Simulation summary

perovskite ytterbium chromite by r²SCAN+U → V/N 10.7 A^3/atom
Al4Cr2O9 [P-3c1] by r²SCAN+U → V/N 8.9 A^3/atom
Nd6NpO12 [R-3] by DFT (r2SCAN) → V/N 15.7 A^3/atom
Zr3WN6 [Ia-3] by r²SCAN+rVV10 → V/N 12.4 A^3/atom
Sc2NiPt [Fm-3m] by DFT (r2SCAN) → V/N 16.7 A^3/atom
Ti2Zn3Al3 [Pmmm] by r²SCAN+rVV10 → V/N 14.8 A^3/atom
Sr2Rh12Bi7 [P-6] by DFT (r2SCAN) → V/N 19.9 A^3/atom
Cu2ZnSiTeSe3 [P1] by r²SCAN+rVV10 → V/N 22.1 A^3/atom
C2H5N3S2 [P21/c] by r²SCAN+rVV10 → V/N 11.7 A^3/atom
Ti2NiBe3 [R-3m] by DFT (r2SCAN) → V/N 11.3 A^3/atom
gallium vanadate (GaVO4) [Cmcm] by hybrid DFT (HSE06) → V/N 11.5 A^3/atom
Mg4SiS6 [Cc] by hybrid DFT (HSE06) → V/N 21.6 A^3/atom